[PBEsol on HSE06 geometries] zinc-blende BN, C-H pair (C_B–H_i), charge -1, spin 1/2, about Cs symmetry, nucleus: N with 1 C at 1.44 Å and 3 B at 1.53 to 1.61 Å, 1.44 Å from the atom with the most spin, mean of 2 alike (remark: this charge is never the stable one): isotropic ¹⁴N hyperfine coupling a = 7.49 MHz, axial ¹⁴N hyperfine coupling b (A∥ = a + 2b) = 1.47 MHz, quadrupole coupling eQVzz/h of ¹⁴N = 1.89 MHz, net spin on the atom (in its Voronoi cell) = 0.027 electrons
[r²SCAN] HfZrO4 (space group Pc, #7), oxygen divacancy (VO–VO), on the O site with 2 Hf + 1 Zr neighbours at a mean 2.11 Å and the O site with 2 Hf + 2 Zr neighbours at a mean 2.19 Å, net spin 0 μB at charge -2 and 1 μB at charge -3 (remark: one charge is never the lowest (negative U); one charge would lose its carrier to a band; the host also self-traps holes; such energies were too low in their lab check): vertical emission energy if radiative (hole capture at charge -3) = 3.71 eV
[r²SCAN] 4H-SiC (space group P63mc, #186), Si-site Re (ReSi), energetically preferred configuration in each charge state (remark: its two charges lie on unlike sites or axes; not checked against measurements): transition level above valence band (+1/0) = 1.61 eV, pressure coefficient of the transition level's height above the valence band (+1/0) = 3 meV/GPa, pressure coefficient of the transition level's depth below the conduction band (+1/0) = -1 meV/GPa
[HISS] bixbyite In2O3 (space group Ia-3), interstitial F, net spin 2 μB at charge +1 and 1 μB at charge 0 (remark: the same atoms are lower as another defect; such values missed their lab check): vertical emission energy if radiative (electron capture at charge +1) = 1.61 eV
[PBEsol on HSE06 geometries] monoclinic ZrO2 (space group P21/c, #14), Zr-site Nb (NbZr), charge 0, spin 1/2, about C1 symmetry, nucleus: Zr with 7 O at 2.05 to 2.28 Å, 3.43 Å from the atom with the most spin (remark: hardly checked against measurements for such a metal; the isotropic part lacks core polarization): axial ⁹¹Zr hyperfine coupling b (A∥ = a + 2b) = -0.69 MHz
[r²SCAN] Si, Sn-F pair (Sn_Si–F_i), total magnetization (μB): 0 for q = +1, 1 for q = 0, metastable minimum for q = +1 (remark: it has rearranged away from the named sites; one charge is never the lowest (negative U); the pair isn't bound at some charges; this method missed its lab check): transition level above valence band (+1/0) = 0.70 eV, transition level below conduction band (+1/0) = 0.08 eV
[rev-vdW-DF2] hydroxylated monoclinic HfO2(-111), with 2.3 terminal OH and 2.3 bridging OH per nm², ordered monolayer of the aminosilane C10H17NSi (O-H* + R-SiMe2(NMe2) → O-SiMe2R* + HNMe2, R = phenyl), 2.29 molecules per nm², 1 per cell (remark: not checked against measurements): reaction energy per molecule (from the uncoated surface and the gas, negative if favourable) = -1.17 eV, reaction energy per area (from the uncoated surface and the gas, negative if favourable) = -2.7 eV/nm²
[GGA-PBEsol] Ru(0001) with 0.25 ML of O in hcp hollows, (2×2), band of the symmetric N-C stretch of CH3 bonded to N (4 modes per cell) at the reacting site after the step Hf(NMe2)4 → Hf(NMe2)3* + NMe2*, computational cell 1.0 nm² in area (remark: not checked against measurements; the product may have lower forms): infrared intensity (per cell, field normal to the surface) = 43 km/mol
[transition-state theory on r2SCAN+rVV10] α-cristobalite SiO2(101) surface with 4.9 single silanol groups/nm², reaction O-H* + SiH3Cl → O-SiH3* + HCl (first ligand exchange), simulation box cross-sectional area: 1.63 nm2 (remark: this method missed its lab check on barriers): log10 of the rate of crossing the barrier in s⁻¹ (from the gas at 1 Torr, per free site, 100 °C) = -5.2, log10 of the rate of crossing the barrier in s⁻¹ (from the gas at 1 Torr, per free site, 200 °C) = -3.8, log10 of the rate of crossing the barrier in s⁻¹ (from the gas at 1 Torr, per free site, 300 °C) = -2.9, log10 of the rate of crossing the barrier in s⁻¹ (from the gas at 1 Torr, per free site, 400 °C) = -2.3, log10 of the rate constant of crossing the barrier in s⁻¹ (from the adsorbed state, 100 °C) = 1.1, log10 of the rate constant of crossing the barrier in s⁻¹ (from the adsorbed state, 200 °C) = 3.3
[rev-vdW-DF2] reaction Ir(hfac)(CO)2* → Ir(CO)2* + hfac* on Ir(111) precovered with 4.3 C2H5 per nm², 1.61 nm² cell, hfac: hexafluoroacetylacetonate (remark: this method missed its lab check on clean surfaces' barriers; the barrier may be too high, as the path starts above the reactants' lowest state): activation barrier from the adsorbed reactant = 2.05 eV
[r2SCAN ΔSCF on HSE06 geometries] HfO2/SiO2 on Si(001), O atom (bonded to 1 Si at 1.69 Å and 3 Hf at 2.31 to 2.53 Å; 4.6 Å from the defect's centre; 1.1 Å into the amorphous HfO2 from the SiO2/HfO2 interface nearest the channel's upper face) at an O vacancy (charge +2; 0.1 Å into the amorphous SiO2 from the SiO2/HfO2 interface nearest the channel's upper face) in a stack (remark: atoms' shifts narrowly missed their lab check; one small model of the interface; includes a wider rearrangement of the stack; a final state kept from drawing electrons into an empty level; includes this model's interface dipole): core-level O 1s binding-energy shift (relative to the mean line inside the amorphous SiO2 on the channel's upper face without the defect) = 0.01 eV
[r²SCAN] Rh (space group Fm-3m, #225), cleavage through a sheet of interstitial C in the (111) plane, C coverage 4.0 atoms nm⁻² or 1 per 4 primitive 1×1 cells, no net cell charge, cleavage through a 2.19 Å interlayer gap (remark: not checked against measurements; r2SCAN probably overstates the clean faces' magnetism): change in the rigid work of separation per C atom (from the pure crystal's) = -0.39 eV, peak traction (in rigid separation) = 34.7 GPa, relative change in the peak traction (from the pure crystal's) = 0.5 %